InGaZnO4 (amorphous), O atom (neighbours Ga at 1.80 Å (which has 4 O), Zn at 1.91 Å (4 O), In at 2.18 Å (5 O)), pristine, quenched model 1, 1 eV broadening, energies calibrated against the measured ZnO peak | LAK with a full core hole on r2SCAN geometries (remark: not checked against measurements; a learned potential made the glass) | absolute height of the 1st of 4 peaks in the oxygen K-edge absorption spectrum: 0.99 Mb | maximum cross-section σ_max of O K-edge absorption peak 2 of 4: 0.80 Mb | maximum cross-section of the 3rd of 4 peaks in the O K-edge absorption spectrum: 0.63 Mb | O K-edge XAS peak cross-section (peak 4 of 4): 0.39 Mb